Computed values

According to r²SCAN with half a core hole, an O atom (neighbours Ga at 1.85 Å (which has 4 O), Ga at 1.90 Å (3 O), In at 2.16 Å (5 O); 2.93 Å from the defect) at an O vacancy (charge 0; the missing O was bonded to 1 In, 1 Ga and 1 Zn; nearest metals Ga at 1.6 Å, Zn at 1.6 Å, In at 1.9 Å, Ga at 3.5 Å and Ga at 3.6 Å) in amorphous InGaZnO$_4$ quenched at 3 K/ps (1 eV line broadening, absolute energy scale set by the measured peak of ZnO) (remark: such values missed their lab check; a learned potential made the glass) has an onset of the O K-edge absorption (where the cross-section reaches 0.25 Mb) of 531.96 eV, a centroid of the O K-edge absorption (over 528 to 548 eV) of 539.12 eV, a peak energy of the O K-edge absorption (1st of 3 peaks) of 534.3 eV, a peak energy of the O K-edge absorption (2nd of 3 peaks) of 539.0 eV and a peak energy of the O K-edge absorption (3rd of 3 peaks) of 543.2 eV.